magnesium- and tungsten-doped TiO$_2$ anatase (1 Mg and 1 W in place of titanium in 16 formula units), lowest-energy config. found, stress = 0, s.g. Pmm2, ideal-anatase axes a ≤ b by DFT (LDA) (remark: not checked against measurements; includes local shifts around the defects) → mean Ti polar displacement ⟨u$_a$⟩ 0.000 Å, average polar displacement of Ti along b 0.000 Å, average Ti polar off-centering along c 0.008 Å, P$_{ionic}$ from formal oxidation states 1.9 μC cm⁻²
[AsO(C$_2$H$_3$O$_2$)(OH)]⁻(aq), trigonal pyramidal, singlet, ligand bound by 1 carboxyl O; ligand, in any protonation state: acetate by ωB97M-V/SMD//B3LYP-D4 with no outer waters → ε$_{HOMO}$ -9.068 eV, energy of the lowest unoccupied molecular orbital (which may be diffuse) 1.202 eV, continuum solvation energy -284.2 kJ/mol, dipole moment (origin at the center of mass) 5.59 D
O_i near the a-HfO$_2$/a-Al$_2$O$_3$ interface, d = 5.8 Å from interface 1 into a-HfO$_2$, first shell: 3 Hf / 1 O (charge +2), 4 Hf (charge -2) by HISS (remark: one site in one model; the same calculation in HSE06 missed its lab check) → Hubbard U of the defect level, U_eff, with q = +1 as the middle charge state -0.41 eV
an extra Sr atom in amorphous sp²-bonded BN, charge +2, mean over cells' lowest sites by DFT (r2SCAN) (remark: this method missed its lab check; the glass is a bond-switching model) → nearest-neighbor distance of Sr 2.54 Å
monoclinic HfO$_2$(001)/amorphous SiO$_2$ stack, added Al atom (bonded to 5 O at 1.81 to 2.06 Å; 1.3 Å into the monoclinic HfO2 from the interface) at an O vacancy with 2 Al in place of 2 Hf beside it (charge 0; 1.3 Å into the monoclinic HfO2 from the interface) in a stack by HSE06 ΔSCF (remark: atoms' shifts narrowly missed their lab check; one small model of the interface) → core-level Al 2p binding energy (from the valence band maximum of monoclinic HfO2, calibrated to one measured line) 72.31 eV
amorphous HfO2 on amorphous In3GaZn2O8, O atom (bonded to 3 Hf at 2.13 to 2.23 Å; 2.4 Å from the defect's centre; 2.5 Å into the amorphous HfO2 from the interface) at an O vacancy (charge 0; 0.4 Å into the amorphous HfO2 from the interface) in a stack by r2SCAN ΔSCF on HSE06 geometries (remark: atoms' shifts narrowly missed their lab check; one small model of the interface) → O 1s BE shift vs. the same atom without the defect -0.05 eV
bixbyite Y$_2$O$_3$, W at an interstitial site, at the global minimum of its migration energy profile by hybrid DFT (HSE06) (remark: not checked against measurements) → relaxation volume for q = +2, E$_F$ at the VBM 10.9 Å3, defect relaxation volume in charge state +2 at E$_F$ = E$_{CBM}$ 20.1 Å3
amorphous multicomponent oxide with In, Ga and Zn cations in a mole ratio of 2:1:1, O atom (bonded to 1 In, 1 Ga and 1 Zn; 3.13 Å from the defect) at interstitial H (charge +1; as a hydroxyl; nearest metals Ga at 2.3 Å, In at 2.6 Å, In at 2.8 Å, Ga at 3.1 Å and In at 3.2 Å) by LAK on r2SCAN geometries (remark: such values missed their lab check; a learned potential made the glass; includes a lasting rearrangement of the glass) → C_Q (e²qQ/h) of ¹⁷O 4.63 MHz
Si(100)-(2×1), with one Cl on each dimer atom, surface Cl atom (bonded to Al of the adsorbate; 2.7 Å above the adsorbate-free surface's top heavy atom) beside reacted AlHMe2 (split into CH4AlCl (with Cl from the slab, on Cl) and CH3 (on Si)), coverage 0.85 per nm² by HSE06 ΔSCF on r2SCAN+rVV10 geometries (remark: its lab check passed, but had no case like this; other products may be lower) → E$_B$(Cl 2p3/2) (adsorbate-free surface E$_{vac}$ = 0, calibrated to one experimental line) 203.84 eV
amorphous ternary oxide containing indium and gallium in a mole ratio of 3 to 1, O atom (neighbours Ga at 1.86 Å (which has 5 O), In at 2.19 Å (6 O), In at 2.23 Å (4 O), In at 2.24 Å (6 O); 3.26 Å from the defect) at an O vacancy holding one H (charge -1; as H on metal; the missing O was bonded to 4 In; nearest metals In at 2.0 Å, In at 2.3 Å, In at 2.3 Å, In at 2.3 Å and In at 3.6 Å) by LAK ΔSCF on r2SCAN geometries (remark: not checked against measurements; a learned potential made the glass; it may ionize in a larger cell; metals trap two of the electrons, and in HSE06 such forms are almost never as stable as charge +1; without the cell's charged background, about 0.2 eV higher per unit of positive charge) → O 1s core-level binding energy shift relative to the O average in the defect-free film -0.66 eV
amorphous Si$_3$N$_4$ surface with F and NH densities of 4.3 and 4.3 nm⁻², respectively, surface N atom (bonded to H and 2 Si, and to B of the adsorbate; 0.8 Å below the adsorbate-free surface's top heavy atom) beside intact adsorbed BCl3, adsorption density 0.86 nm⁻² by r2SCAN+rVV10 (remark: one small patch, and a learned potential made the glass; the surface is metastable, as it has a lower form) → N–H bond length 1.02 Å, smallest bonded N–Si distance 1.83 Å, maximum N–Si bond length 1.84 Å, d(N–B_ads) 1.58 Å
O vacancy near the a-HfO$_2$/monolayer-WS$_2$ interface, interface 2, depth 3.0 Å into a-HfO$_2$, 4 hafnium neighbors by HSE06+D3(BJ) (remark: one site in one model; a nearby site is lower; a lower state of another sort isn't counted; a lower structure may be missing; this method missed its lab check) → Hubbard U of the defect level, U_eff, with q = +1 as the middle charge state 0.13 eV